Simulation summary

hydroxylated monoclinic ZrO2 (-111) facet with 4.5 μ-OH groups per nm², F atom (in C2F3O2; bonded to C; one of 2 alike) of reacted CF3COOH (split into C2F3O2 (on Zr) and H (on O)), at a coverage of 0.75/nm² / r2SCAN on r2SCAN+rVV10 geometries (remark: other products may be lower) / Bader charge of F (ground state): -0.66 e / Bader charge of F (with the core hole, counting its charge): 0.08 e / adsorbate's gain of Bader electrons with the core hole (which overstates the charge transfer): 0.11 / range of the initial-state F 1s shifts over the like atoms (highest less lowest): 0.07 eV
InGaZnO4 in a low-density amorphous state at 4.75 g/cm³, Ga atom (with a share of the trapped electrons; neighbours O at 1.83, 1.93 and 2.04 Å; nearest metal In at 2.81 Å; 1.52 Å from the defect) at an O vacancy (charge 0; the missing O was bonded to 1 In and 2 Ga; nearest metals Ga at 1.5 Å, In at 1.9 Å, Ga at 2.7 Å, Zn at 3.2 Å and Zn at 3.3 Å) / r2SCAN (remark: such values missed their lab check; a learned potential made the glass) / quadrupole coupling C_Q of ⁷¹Ga: 25.4 MHz / field-gradient asymmetry η: 0.77
reactant complex of the gas-phase reaction Ru(tmm)(CO)2 + Si(OH)(CH3)(OSiH3)2 → RuH(OSi(CH3)(OSiH3)2)(tmm)(CO)2, singlet; second reactant: a molecular model of a silanol beside a methyl; surface modeled: a low-k organosilicate; tmm: trimethylenemethane / ωB97X-D3(BJ) / H-O distance (bond that the reaction breaks): 0.96 Å / H-O Mayer bond order (bond that the reaction breaks): 0.91 / Ru-H distance (bond that the reaction forms): 3.34 Å / Ru-H Mayer bond order (bond that the reaction forms): 0.00 / Ru-O distance (bond that the reaction forms): 4.08 Å / Ru-O Mayer bond order (bond that the reaction forms): 0.00
a-In–Ga–Zn–O with cation ratio In:Ga:Zn = 2:1:1, Zn atom (neighbours O at 1.84, 1.87 and 1.98 Å; nearest metal Zn at 2.87 Å; 2.41 Å from the defect) at an O vacancy (charge +2; the missing O was bonded to 2 In, 1 Ga and 1 Zn; nearest metals In at 2.1 Å, Zn at 2.4 Å, Ga at 2.4 Å, In at 2.7 Å and In at 3.5 Å) / LAK ΔSCF on r2SCAN geometries (remark: not checked against measurements; a learned potential made the glass; the structure isn't a minimum in HSE06; without the cell's charged background, about 0.2 eV higher per unit of positive charge) / core-level Zn 2p binding-energy shift (relative to its element's mean in the defect-free film): 0.59 eV
CH3N* → CH3* + N* on Ni(111) / optB88-vdW//rev-vdW-DF2 (remark: not checked against measurements) / reaction energy (each species adsorbed separately): 0.50 eV
the reaction AlHCl* → AlH* + Cl* on Al/Ir-terminated IrAl(110) / rev-vdW-DF2 (remark: this method puts whole depositions too far uphill; a bond is so stretched that an adsorbate may be little more than its pieces) / reaction energy (each species adsorbed separately): 1.00 eV
an O vacancy in amorphous In-Ga-Zn oxide (In:Ga:Zn = 5:1:6), 162-atom sample no. 6, Fermi level at the conduction band minimum, against ½O2 / HSE06 (relaxed in HSE06) (remark: a learned potential made the glass; not checked against measurements) / lowest formation energy plus long-range migration barrier (charge +2): 3.06 eV
monoclinic (P21/c) HfO2 with Sc on 6.25% of the cation sites and compensating vacancies on 1.56% of the O sites, clamped to the polar phase's (111) plane at -2% biaxial strain, in its own lowest orientation, one quasi-random Hf30Sc2O63 cell / r2SCAN+rVV10 (remark: the monoclinic phase is strongly distorted) / effective coordination number of Sc: 5.6 / mean bond length of Sc: 2.091 Å / effective coordination number of Hf: 6.4 / mean bond length of Hf: 2.108 Å / effective coordination number of O: 3.3 / mean bond length of O: 2.111 Å
single-layer MoSe2 encapsulated by one WSe2 layer on each side in an AbA CaC AbA sequence, stacking notation starts at the bottom, capitals mark anions, common in-plane lattice imposed on the layers / optB86b-vdW (remark: not checked against measurements) / spacing between the facing atomic planes of layers 1 and 2 (from the bottom): 3.187 Å / spacing between the facing atomic planes of layers 2 and 3 (from the bottom): 3.187 Å
gas-phase dissociative electron attachment e⁻ + BMe(OH2) → B(OH2)⁻ (as loosely held pieces) + CH3 / r2SCAN-D4//ωB97X-D3(BJ) (remark: not checked against measurements) / thermochemical threshold energy at 0 K: -2.06 eV
stepped H-covered Si(001)-(2×1) with SB steps of the nonrebonded type, reaction Cl(g) + H* → HCl(g) (abstraction by a radical) at a surface Si atom at a step's edge, periodic surface cell, 4.73 nm² / HSE06-D3(BJ)//r2SCAN+rVV10 with a ωB97M-V cluster correction (remark: r2SCAN+rVV10 missed its lab check on barriers; a barrierless path may exist; an electron probably moves on adsorption; other bonds change too; the surface has already gained unpaired spins) / activation barrier (from the adsorbed state): 1.27 eV
P substituting for Cu at the coincidence interface of Al-terminated θ-CuAl2(001) with two sheets of graphene, one solute atom per 1.08 nm², matched at 3:20 surface cells, rotated by 15°, graphene strained by 3.5% and -0.4% / RPBE+D4 (remark: not checked against measurements; an idealized interface, with no sites tried inside the graphene; the solute relaxes over 1 Å off that site) / segregation energy from a substitutional site in bulk CuAl2 (negative if bound) (most stable site): -0.51 eV
Zn substituting for Al at the Σ5 (310)[001] symmetric tilt grain boundary in CsCl-type RuAl, 1.18 solute atoms per nm² / r2SCAN / shortest Zn-Al distance: 2.53 Å / shortest Zn-Ru distance: 2.54 Å / Bader charge of the Zn solute: 0.11 e / expansion normal to the boundary, relative to the clean one: 0.00 Å
Hf(N(CH3)2)2 adsorbed on Si-terminated HfSi(210) (axes b < c < a) / r2SCAN+rVV10//rev-vdW-DF2 (remark: the same calculation in rev-vdW-DF2 missed its lab check) / formation energy (against Hf(s), CH4(g), NH3(g) and H2(g)): 1.63 eV
gas-phase reaction Al(CH3)F2 → Al(CH3)F + F / a collision-limit estimate on ωB97M-V//PBE0-D3(BJ) with Lindemann falloff (remark: not checked against measurements) / log10 of an upper bound on the rate constant in s⁻¹ (300 °C, in 100 Pa of N2): -43.1
reaction Ti(N(CH3)2)4* → Ti(CH3NCH2)(N(CH3)2)3* + H* on Si-terminated C54-TiSi2(111) / r2SCAN+rVV10//rev-vdW-DF2 (remark: this method puts whole depositions too far uphill) / reaction energy (each species adsorbed separately): 0.34 eV
the reaction Ta(CH3)* + H* → Ta* + CH4* on N-terminated ε-TaN(10-11) / harmonic transition-state theory on rev-vdW-DF2 (remark: this method missed its lab check on barriers; the saddle is only one stage's, and another may be higher; DFT didn't follow the whole path) / log10 of the forward rate constant in s⁻¹ (200 °C, per site at unit coverages): -4.2 / log10 of the forward rate constant in s⁻¹ (300 °C, per site at unit coverages): -1.1 / log10 of the forward rate constant in s⁻¹ (400 °C, per site at unit coverages): 1.2 / log10 of the backward rate constant in s⁻¹ (300 °C, per site at unit coverages): 11.1
hydroxylated anatase TiO2(001), with 4.7 terminal OH per nm², N atom (in C6H6N; bonded to H and C, and to Ti of the surface) of the adsorbed product of the step OH* + aniline → NHPh* + H2O, coverage 0.78 per nm² / r2SCAN ΔSCF on r2SCAN+rVV10 geometries (remark: not checked against measurements; the real surface's full reconstruction is left out; the product may have lower forms) / core-level N 1s binding-energy shift (relative to N bonded to 2 H and C in gaseous aniline): -2.31 eV / initial-state part of the N 1s shift (relative to N bonded to 2 H and C in gaseous aniline): 0.20 eV / final-state (screening) part of the N 1s shift (relative to N bonded to 2 H and C in gaseous aniline): -2.51 eV
the gas-phase dissociation CFCl3⁻ (much stretched) → CFCl2⁻ + Cl / ωB97M-V//ωB97X-D3(BJ) (remark: not checked against measurements) / dissociation energy at 0 K: 1.99 eV
Si(111):H (1 H per top Si), etch step (*Si)GeH2(OH) → *SiH + GeH(OH)(g) (GeH(OH) leaving), supercell cross-section 1.15 nm² / HSE06-D3(BJ)//r2SCAN+rVV10 with a CCSD(T) cluster correction (remark: r2SCAN+rVV10 missed its lab check on desorption) / reaction energy (to the separated products): 1.44 eV / desorption energy of the gaseous product: 0.33 eV
H_i in a-In-Ga-Zn-O (In:Ga:Zn = 2:3:1), mean over sites, Fermi level at the conduction band minimum, against ½H2 / DD-PBE0 (remark: a learned potential made the glass; not checked against measurements; some of its traps are shallow in r2SCAN, and may ionise in a larger cell) / formation energy (charge -1): 0.18 eV
wz-CoO(0001) with 5.7 bridging OH nm⁻², as a model of the native oxide on cobalt, reaction O-H* + Ru(EtCp)2 → O-Ru(EtCp)* + EtCpH (Ru(EtCp)2 = bis(ethylcyclopentadienyl)ruthenium) at a full inhibitor layer of acetylacetone (enol) (bound by Hacac + OH* → C5H7O2* + H2O; 2.8 per nm²), less one molecule per cell,, simulation cell cross-section 1.40 nm² / r2SCAN+rVV10 (remark: not checked against measurements; an unconfirmed saddle; other bonds change too) / transition-state energy (relative to the separated reactants): 2.20 eV / activation barrier (from the adsorbed state): 3.08 eV / shift of the transition-state energy by the inhibitor (inhibited less uninhibited surface, each at its best site): 1.36 eV
Ca-substituted perovskite SrTiO3 (4 Ca on Sr sites per 8 formula units), (110) layer commensurately strained to SrRuO3, single SQS realization, P1 space group / PBEsol (remark: not checked against measurements; the perovskite cell's tilts and polarity may come from its cation order; functionals give different space groups; for one orientation of the dopants) / strain energy relative to the stress-free cell: 17.9 meV per formula unit
BaZnSn (space group P63/mmc, No. 194), r2SCAN-optimized geometry / PBEsol / mean Fermi velocity: 4.72 ×10⁵ m/s